Simulation summary

Calculations on a Ti dopant on a Ga site in corundum-type gallium sesquioxide (charge +1, defect conc. 1E20 cm-3, w/o free-carrier scattering) with r2SCAN + T-matrix and Boltzmann transport (remark: this method missed its lab check on dopants that give free carriers; the defect's scattering is probably a little low) yield a lattice thermal conductivity at 300 K (perpendicular to c) of 15.5 W/(m K) and a lattice thermal conductivity at 300 K (along c) of 16.4 W/(m K). Calculations on the reaction In* + F* + SiI4(g) → InI* + SiFI3(g) at a top In atom (originally bonded to 6 F) on InF₃(01-12) slab (1.17 nm² supercell) with r2SCAN+rVV10 (remark: not checked against measurements) yield a reaction energy of the ligand's uptake of -1.17 eV. Calculations on the gas-phase reaction SnCl2(NMe2)2 → SnCl2(NMe2) + NMe2 with PBE0-D3(BJ) yield a Sn-N distance to the leaving ligand in the reactant of 1.998 Å, a total Wiberg-Mayer bond order to the leaving ligand of 0.83, a relaxed force constant of the bond that breaks of 279 N/m, a Bader charge on the leaving ligand in the reactant of -0.47 e and an electronic dissociation energy to unrelaxed fragments of 258 kJ/mol. Calculations on Mo(C6H6)2 adsorbed on a full inhibitor layer of (dimethylamino)trimethylsilane (bound by SiMe3(NMe2) + H* → SiC3H9* + C2H7N; 2.8 per nm²) on a-SiO₂ with an OH site density of 4.1 sites/nm² (surface cell area 1.45 nm²) with transition-state theory on rev-vdW-DF2//r2SCAN+rVV10 (remark: not checked against measurements; a structure isn't fully relaxed; one patch of a glass that a learned potential made; the slab has a lower form; with estimated vibrations) yield a Arrhenius activation energy of molecular desorption (250 °C) of 0.40 eV, a log10 of the rate constant of molecular desorption in s⁻¹ (150 °C) of 11.6 and a log10 of the rate constant of molecular desorption in s⁻¹ (250 °C) of 12.5. With HSE06 on r2SCAN geometries, we obtain for a Ga atom (with a share of the trapped electrons; neighbours O at 1.88, 1.89 and 1.90 Å; nearest metal Ga at 2.42 Å; 3.06 Å from the defect) at an O vacancy holding one H (charge -1; as H on metal; the missing O was bonded to 3 Ga; nearest metals Ga at 1.8 Å, Ga at 2.4 Å, Ga at 2.5 Å, Ga at 2.6 Å and Zn at 3.0 Å) in amorphous GaZnO_x (Ga/Zn = 2/1) (remark: such values missed their lab check; a learned potential made the glass; metals trap two of the electrons, and in HSE06 such forms are almost never as stable as charge +1) a quadrupole coupling C_Q of ⁷¹Ga of -12.2 MHz and a field-gradient asymmetry η of 0.52. With r2SCAN on r2SCAN+rVV10 geometries, we obtain for the reaction Si-CH3 + HF → Si-F + CH4 of one molecule with one Si-CH3 bond in organosilicate glass (SiCOH) with CH3/Si = 1 (Si₂₂C₂₂O₃₃H₆₆ model) (one site picked for a low-lying product, d(Si–C) = 1.85 Å, attacked Si bound to 3 O + 1 C, leaving C to 3 H + 1 Si, ∠Si–C–X = 110°, 110°, 113°) (remark: not checked against measurements; the glass is a bond-switching model) an energy of the molecule beside the bond before it reacts (relative to the free gas and the empty glass) of -0.22 eV. With rev-vdW-DF2, we obtain for HCHO surface species on a NbSi₂(10-12) slab with silicon termination (remark: the surface itself rearranges) a shortest bond from adsorbate C to surface Si of 1.95 Å, a shortest bond from adsorbate O to surface Nb of 2.10 Å, a C-H bond length within the adsorbate of 1.10 Å and a C-O bond length within the adsorbate of 1.43 Å. With transition-state theory on rev-vdW-DF2//r2SCAN+rVV10, we obtain for the reaction Hf(OtBu)4 → Hf(OtBu)3* + OtBu* (Hf(OtBu)4 = tetrakis(tert-butoxo)hafnium) at a full inhibitor layer of aniline (bound by aniline → C6H6N* + ½ H2; 1.9 per nm²) on bare Ru(0001) surface (cell footprint 1.57 nm², gas pressure set to 10 Pa) (remark: not checked against measurements; with estimated vibrations) a log10 of the rate constant of the reaction from the adsorbed state in s⁻¹ (250 °C) of 5.2.